Calculated properties

BaMg₇Al₅ intermetallic in Imm2 by DFT-r2SCAN => average QTAIM atomic volume of Ba 28.3 Å^3, average QTAIM atomic volume of Mg 9.9 Å^3, average QTAIM atomic volume of Al 35.7 Å^3
Ce₂NiIr intermetallic in P2₁/m by DFT-r2SCAN => average QTAIM atomic volume of Ce 20.2 Å^3, average QTAIM atomic volume of Ni 18.6 Å^3, average QTAIM atomic volume of Ir 25.7 Å^3
AgZn₃Ga₃ intermetallic in P6₃/m by DFT-r2SCAN => average QTAIM atomic volume of Ag 18.1 Å^3, average QTAIM atomic volume of Zn 14.8 Å^3, average QTAIM atomic volume of Ga 17.5 Å^3
C₆H₁₄S₂Te in P1̄ by r²SCAN+rVV10 => average QTAIM atomic volume of C 9.2 Å^3, average QTAIM atomic volume of H 7.0 Å^3, average QTAIM atomic volume of Te 35.1 Å^3, average QTAIM atomic volume of S 26.8 Å^3